* single Co-for-Ru substitution in the uppermost atomic plane of Ru(10-10): RPBE on rescaled rev-vdW-DF2 geometries (remark: the same calculation in rev-vdW-DF2 missed its lab check on pure metals; its moment differs between functionals, so its structure may too; reference state: its moment differs between functionals, so its structure may too; reference state: a lower magnetic state may have been missed) impurity segregation energy, E(this site) − E(same site type 4.6 Å deep) -0.44 eV